{"formula": "otherwise clean, 2×1-reconstructed silicon(001)", "case": "reaction SnCl3* → SnCl2* + Cl* (decomposition of an adsorbed fragment; the group's Cl moves to a surface Si atom that is three or more bonds from its site, and its Sn atom bonds to a surface Si atom that is three or more bonds from its site) at neighbouring atoms of two dimers in one row (Si-SnCl3 and Si-Cl), simulation cell of area 2.36 nm²", "xc": "r2SCAN+rVV10", "remark": "its k-points omit Γ, so the gap may be too wide; the surface rearranged as it relaxed", "E_HOMO (slab, vs. vacuum, before reaction) [eV]": -5.10, "E_LUMO of the slab vs. vacuum (before the step) [eV]": -4.54}
{"formula": "α-cristobalite SiO2(101) with 4.9 single silanols per nm²", "case": "reaction O-SiH3* + OH → O-SiH2* + H2O (hydrogen abstraction by a radical; following O-H* + SiH3(NiPr2) → O-SiH3* + HNiPr2; the grafted Si is bonded to one O of the surface), 1.63 nm² cell", "xc": "r2SCAN+rVV10", "E_HOMO (slab, vs. vacuum, before reaction) [eV]": -8.12, "E_LUMO of the slab vs. vacuum (before the step) [eV]": -1.52, "E_HOMO (slab, vs. vacuum, after reaction, any gas product removed) [eV]": -5.50, "post-reaction slab LUMO (vs. vacuum, any volatile product removed) [eV]": -2.94}
{"formula": "(2×1) Ge(100) with one bromine atom chemisorbed on each atom of the surface dimers", "case": "etch step (*Ge)2(*GeBr)GeBr + MeOH(g) → (*Ge)2(*GeBr)Ge(OCH3) + HBr(g) (MeOH replacing Br), in-plane cell area of 1.28 nm²", "xc": "r2SCAN+rVV10", "remark": "its k-points omit Γ, so the gap may be too wide", "HOMO level of the slab before the etch step (E_vac = 0) [eV]": -6.04, "energy of the lowest unoccupied state of the initial slab, referenced to vacuum [eV]": -4.78, "highest occupied eigenvalue of the reacted slab, referenced to the vacuum level, with no gas-phase products present [eV]": -5.87, "E_LUMO of the reacted slab (E_vac = 0, any gas product removed) [eV]": -4.59}
{"formula": "hydroxylated monoclinic ZrO2(-111), with 4.5 bridging OH per nm²", "case": "reaction O-H* + Ti(OiPr)4 → O-Ti(OiPr)3* + iPrOH (first ligand exchange), simulation cell of area 1.33 nm²", "xc": "r2SCAN+rVV10", "E_HOMO (slab, vs. vacuum, before reaction) [eV]": -6.53, "E_LUMO of the slab vs. vacuum (before the step) [eV]": -2.10, "outward dipole moment of the cell at the transition state relative to the unreacted surface [e Å]": 0.58}
{"formula": "H/Si(001)-(2×1) surface", "case": "reaction GeH3SiH3(g) + H* → GeH3* + SiH4(g) (exchange with a surface group; the molecule's Ge atom gives one of its own H atoms to the leaving group, and takes the surface's) at a surface Ge atom next to Si, simulation cell of area 2.36 nm²", "xc": "r2SCAN+rVV10", "remark": "its k-points omit Γ, so the gap may be too wide", "E_HOMO (slab, vs. vacuum, before reaction) [eV]": -5.38, "E_LUMO of the slab vs. vacuum (before the step) [eV]": -3.39, "E_HOMO (slab, vs. vacuum, after reaction, any gas product removed) [eV]": -5.37, "post-reaction slab LUMO (vs. vacuum, any volatile product removed) [eV]": -3.39}
{"formula": "bare InP (110) surface", "case": "reaction PH2C(CH3)3(g) → PHC(CH3)3* + H* (dissociative adsorption; PHC(CH3)3 goes to the In atom and H to the P atom) at two top atoms that face each other across a trough (bare In and bare P), simulation cell of area 1.47 nm²", "xc": "r2SCAN+rVV10", "remark": "its k-points omit Γ, so the gap may be too wide", "E_HOMO (slab, vs. vacuum, before reaction) [eV]": -5.61, "E_LUMO of the slab vs. vacuum (before the step) [eV]": -3.66}
{"formula": "diamond(111) otherwise covered with H", "case": "reaction CH3* + H* → CH4(g) (recombinative desorption) at two neighbouring top atoms (C-CH3 and C-H), simulation cell of area 0.88 nm²", "xc": "r2SCAN+rVV10", "remark": "its k-points omit Γ, so the gap may be too wide", "E_HOMO (slab, vs. vacuum, before reaction) [eV]": -3.93, "E_LUMO of the slab vs. vacuum (before the step) [eV]": -0.57, "E_HOMO (slab, vs. vacuum, after reaction, any gas product removed) [eV]": -4.00}
{"formula": "(0001)-oriented beta-Si3N4 with surface concentrations of 6.0 NH2/nm2 and 6.0 NH/nm2", "case": "reaction N-SiH2(NHtBu)* + H → N-SiH2* + tBuNH2 (ligand's removal by a hydrogen atom; following N-H* + SiH2(NHtBu)2 → N-SiH2(NHtBu)* + tBuNH2; the grafted Si is bonded to one NH of the surface), simulation cell of area 1.50 nm²", "xc": "r2SCAN+rVV10", "E_HOMO (slab, vs. vacuum, before reaction) [eV]": -4.35, "E_LUMO of the slab vs. vacuum (before the step) [eV]": -0.59}
{"formula": "H/4H-SiC(0001) at a coverage of one H on every surface Si site", "case": "etch step (*C)3Si• + HCl(g) → (*C)3SiCl + H(g) (the dangling bond taking Cl from HCl), in-plane cell area of 0.98 nm²", "xc": "r2SCAN+rVV10", "remark": "on the hexagonally stacked one of this polytype's two terraces", "highest occupied eigenvalue of the reacted slab, referenced to the vacuum level, with no gas-phase products present [eV]": -6.28, "E_LUMO of the reacted slab (E_vac = 0, any gas product removed) [eV]": -3.46, "Δμ⊥ per cell (outward positive, post-step minus pre-step surface, any gas product gone) [e Å]": -0.08}
{"formula": "OH-covered a-InGaZnO4 with 6.9 OH sites per nm²", "case": "reaction O-H* + O-TaCl4* → (O)2TaCl3* + HCl (later ligand exchange; following O-H* + TaCl5 → O-TaCl4* + HCl; the grafted Ta is bonded to one O and one OH of the surface), simulation cell of area 1.16 nm²", "xc": "r2SCAN+rVV10", "remark": "one patch of a glass that a learned potential made", "E_HOMO (slab, vs. vacuum, after reaction, any gas product removed) [eV]": -6.61, "post-reaction slab LUMO (vs. vacuum, any volatile product removed) [eV]": -4.80, "μ_after − μ_before for the surface in this step (per cell, outward component, without any gaseous product) [e Å]": -0.05}
{"formula": "adsorbate-free GaAs(110)", "case": "etch step *AsH2 + *AsH → *As + AsH3(g) (AsH3 forming from AsH2 and a neighbouring AsH; once the site has reacted with 3 HCl), in-plane cell area of 1.35 nm²", "xc": "r2SCAN+rVV10", "remark": "its k-points omit Γ, so the gap may be too wide; the initial surface may have a lower form", "HOMO level of the slab before the etch step (E_vac = 0) [eV]": -6.07, "energy of the lowest unoccupied state of the initial slab, referenced to vacuum [eV]": -4.37}
{"formula": "hydroxylated α-Al2O3(0001), with 15.3 bridging OH per nm²", "case": "reaction O-H* + O-Ge(OH)3* → (O)2Ge(OH)2* + H2O (condensation; following O-H* + GeCl4 → O-GeCl3* + HCl and then O-GeCl3* + H2O → O-GeCl2(OH)* + HCl and then O-GeCl2(OH)* + H2O → O-GeCl(OH)2* + HCl and then O-GeCl(OH)2* + H2O → O-Ge(OH)3* + HCl; the grafted Ge is bonded to one O and two OH of the surface), 1.37 nm² cell", "xc": "r2SCAN+rVV10", "E_HOMO (slab, vs. vacuum, before reaction) [eV]": -6.06, "E_LUMO of the slab vs. vacuum (before the step) [eV]": -0.92, "E_HOMO (slab, vs. vacuum, after reaction, any gas product removed) [eV]": -6.07, "post-reaction slab LUMO (vs. vacuum, any volatile product removed) [eV]": -1.06}
{"formula": "bixbyite Y2O3(111) fluorinated to 9.3 F nm⁻²", "case": "etch step *YF2 + HCl(g) → *YF2-Cl + H (on 1 O) (HCl splitting its H-Cl bond), before the step the site Y has bonds of 2.20, 2.22, 2.28 and 2.33 (to O) and 2.29 and 2.38 Å (to F), 1.94 nm² slab cell", "xc": "r2SCAN+rVV10", "remark": "one edge is a state of the slab's back; the surface has many forms, and lower ones may exist", "HOMO level of the slab before the etch step (E_vac = 0) [eV]": -5.62, "energy of the lowest unoccupied state of the initial slab, referenced to vacuum [eV]": -2.05}
{"formula": "Cl adsorbed on clean In0.5Ga0.5As(110), coverage 8.2 nm⁻²", "case": "cell area 1.46 nm²", "xc": "HSE06//r2SCAN+rVV10", "remark": "a rebuilt layer, which a real surface needn't reach; r2SCAN+rVV10 missed its lab check on level shifts; the alloy is an ordered stand-in", "valence band edge of the slab, referenced to the vacuum level [eV]": -6.33, "E_LUMO − E_vac of the slab [eV]": -5.02}
{"formula": "AlN (10-10) facet with one Al–OH bond per top Al and one N–H bond per top N", "case": "reaction O-H* + AlMe3 → O-AlMe2* + CH4 (first ligand exchange), simulation cell of area 0.93 nm²", "xc": "r2SCAN+rVV10", "E_HOMO (slab, vs. vacuum, before reaction) [eV]": -6.95, "E_LUMO of the slab vs. vacuum (before the step) [eV]": -1.85, "outward dipole moment of the cell at the transition state relative to the unreacted surface [e Å]": -0.37}
{"formula": "wurtzite ZnO(0001) fluorinated with 5.6 bridging F nm⁻²", "case": "etch step *ZnF + HF(g) → *ZnF-F + H (on 1 O), where F is shared with Zn and Zn (HF splitting its H-F bond), before the step the site Zn has bonds of 1.93, 1.93 and 1.94 (to O) and 2.07 Å (to F), 1.08 nm² slab cell", "xc": "r2SCAN+rVV10", "remark": "the polar slab has an unscreened field", "HOMO level of the slab before the etch step (E_vac = 0) [eV]": -6.82, "energy of the lowest unoccupied state of the initial slab, referenced to vacuum [eV]": -5.23, "outward dipole moment of the cell at the TS relative to the unreacted surface [e Å]": -0.13}
{"formula": "bare AlAs(001)-c(4×4)β", "case": "reaction GaCl3(g) → GaCl2* + Cl* (dissociative adsorption) at the two atoms of one dimer (bare As and bare As), dimer in the middle of its block, 1.28 nm² surface cell", "xc": "r2SCAN+rVV10", "remark": "its k-points omit Γ, so the gap may be too wide", "E_HOMO (slab, vs. vacuum, before reaction) [eV]": -5.33, "E_LUMO of the slab vs. vacuum (before the step) [eV]": -4.15}
{"formula": "(10-10)-oriented GaN with one Ga–OH bond per surface Ga and one N–H bond per surface N", "case": "etch step *Ga + *NH + HF(g) + H2O(g) → *Ga-F + *NH-H + H2O(g) (HF splitting its H-F bond over Ga and NH, with H2O as the proton's relay), in-plane cell area of 0.99 nm²", "xc": "r2SCAN+rVV10", "HOMO level of the slab before the etch step (E_vac = 0) [eV]": -6.52, "energy of the lowest unoccupied state of the initial slab, referenced to vacuum [eV]": -3.64}
{"formula": "OH-covered a-HfO2 with 6.7 OH sites per nm²", "case": "reaction O-H* + TiCl4 → O-TiCl3* + HCl (first ligand exchange), simulation cell of area 1.19 nm²", "xc": "r2SCAN+rVV10", "remark": "one patch of a glass that a learned potential made", "E_HOMO (slab, vs. vacuum, before reaction) [eV]": -5.68, "E_LUMO of the slab vs. vacuum (before the step) [eV]": -1.43, "E_HOMO (slab, vs. vacuum, after reaction, any gas product removed) [eV]": -6.37, "post-reaction slab LUMO (vs. vacuum, any volatile product removed) [eV]": -3.73}